PBE gives a (010)-oriented surface of O₃Y₂ (Pccn) (d_slab = 6.1 Å) a calculated smallest direct gap of 2.755 eV. When bulk O3Y2 (Ia-3) is measured, the band gap is 5.6 eV (approximate). PBE+D3(BJ) gives a freestanding sheet of ordered SnS₁.₅Se₀.₅ (Cm) (layer count 2) a calculated smallest direct gap of 1.052 eV. HSE06@PBE gives a (010)-oriented surface of ordered Ge₀.₅Si₀.₅O₂ (Pmn2₁) (d_slab = 8.7 Å) a calculated smallest direct gap of 5.086 eV. PBE0@PBE predicts that ilmenite NaO₃Sb (R3̄) has a calculated smallest direct gap of 5.194 eV. In experiments on it, the band gap is 3.6 eV (ilmenite).